Simulation summary

Q: What does r²SCAN give for MgGeO3 (magnesium metagermanate) [Pmma, no. 51]?
A: The electron occupation of the 4s subshell per germanium atom is 0.5, the occupied Ge 4s band center relative to the valence band maximum is -7.61 eV, the electron occupation of the 4p subshell per germanium atom is 1.0, the occupied Ge 4p band center relative to the valence band maximum is -4.57 eV, the electron occupation of the 2p subshell per oxygen atom is 5.2 and the occupied O 2p band center relative to the valence band maximum is -2.81 eV.

Task: estimate the r²SCAN result for AgNbS4 [P1, no. 1].
Answer: electron occupation of the 4d subshell per silver atom 9.8, occupied Ag 4d band center relative to the valence band maximum -3.69 eV, electron occupation of the 4d subshell per niobium atom 4.0, electron occupation of the 3p subshell per sulfur atom 4.4 and occupied S 3p band center relative to the valence band maximum -3.90 eV

Task: estimate the r²SCAN result for CaBi2S2F4 [I4/mmm].
Answer: electron occupation of the 2p subshell per fluorine atom 5.7 and occupied F 2p band center relative to the valence band maximum -4.04 eV

Task: estimate the r²SCAN result for Sc2Co2CuZn5 [P4/mbm].
Answer: electron occupation of the 3d subshell per zinc atom 10 and barycentre of the filled part of the Zn 3d band referenced to the Fermi energy -7.50 eV

Q: What does r²SCAN give for TaRuIrZn [F-43m, no. 216]?
A: The electron occupation of the 3d subshell per zinc atom is 9.9 and the barycentre of the filled part of the Zn 3d band referenced to the Fermi energy is -7.78 eV.

Q: What does r²SCAN+rVV10 give for Ba2Sr4Sb3F2 [I4/mmm]?
A: The electron occupation of the 5p subshell per barium atom is 6.0, the barycentre of the filled part of the Ba 5p band referenced to the Fermi energy is -15.05 eV, the electron occupation of the 5s subshell per antimony atom is 1.8, the barycentre of the filled part of the Sb 5s band referenced to the Fermi energy is -9.66 eV, the electron occupation of the 5p subshell per antimony atom is 4.9 and the barycentre of the filled part of the Sb 5p band referenced to the Fermi energy is -2.84 eV.

Task: estimate the r²SCAN result for Ti2RhIr [Cmmm, no. 65].
Answer: electron occupation of the 3d subshell per titanium atom 2.8, barycentre of the filled part of the Ti 3d band referenced to the Fermi energy -2.74 eV, electron occupation of the 4d subshell per rhodium atom 8.3, barycentre of the filled part of the Rh 4d band referenced to the Fermi energy -3.38 eV, electron occupation of the 5d subshell per iridium atom 8.0 and barycentre of the filled part of the Ir 5d band referenced to the Fermi energy -3.75 eV

Q: What does r²SCAN give for CaRh3GaSi [P-6m2, no. 187]?
A: The electron occupation of the 4d subshell per rhodium atom is 8.5, the barycentre of the filled part of the Rh 4d band referenced to the Fermi energy is -2.46 eV, the electron occupation of the 4s subshell per gallium atom is 1.2, the barycentre of the filled part of the Ga 4s band referenced to the Fermi energy is -6.98 eV, the electron occupation of the 4p subshell per gallium atom is 2.2 and the barycentre of the filled part of the Ga 4p band referenced to the Fermi energy is -3.25 eV.

Task: estimate the r²SCAN result for Zn3In2O6 [R3m, no. 160].
Answer: electron occupation of the 2p subshell per oxygen atom 5.1 and occupied O 2p band center relative to the valence band maximum -2.62 eV

Q: What does r²SCAN+rVV10 give for ScP2Se6 [R3, no. 146]?
A: The electron occupation of the 3d subshell per scandium atom is 1.6, the electron occupation of the 3p subshell per phosphorus atom is 3.0, the electron occupation of the 4p subshell per selenium atom is 4.4 and the barycentre of the filled part of the Se 4p band referenced to the Fermi energy is -2.02 eV.

Q: What does r²SCAN give for Mn5Pt6Ga [Immm]?
A: The electron occupation of the 4p subshell per gallium atom is 2.5 and the barycentre of the filled part of the Ga 4p band referenced to the Fermi energy is -4.55 eV.

Q: What does r²SCAN give for SrPt2CuSi2 [P-3m1]?
A: The electron occupation of the 5d subshell per platinum atom is 9.1, the barycentre of the filled part of the Pt 5d band referenced to the Fermi energy is -4.30 eV, the electron occupation of the 3d subshell per copper atom is 9.7, the barycentre of the filled part of the Cu 3d band referenced to the Fermi energy is -3.29 eV, the electron occupation of the 3p subshell per silicon atom is 3.1 and the barycentre of the filled part of the Si 3p band referenced to the Fermi energy is -4.05 eV.